At the DFT (PBEsol) level, CdZn3S2Te2 (Cmm2) (under -2% of biaxial strain in the (010) plane ({100} on the underlying tetragonal axes)) shows a calculated widest gap near the Fermi level of 0.570 eV and a calculated gap between filled and empty levels of 0.570 eV.